compound, case, method, remark, ¹⁷O quadrupole coupling C_Q (eQV_zz/h) [MHz]
amorphous In-Ga-Zn oxide (In:Ga:Zn = 1:2:1), "O atom (bonded to 1 In and 3 Zn; 2.67 Å from the defect) at interstitial H (charge -1; as H on metal; nearest metals Ga at 1.7 Å, In at 2.1 Å, In at 2.4 Å, Zn at 2.8 Å and In at 3.0 Å)", HSE06 on r²SCAN geometries, such values missed their lab check; a learned potential made the glass; usually not the lowest form at this charge; includes a lasting rearrangement of the glass, 1.74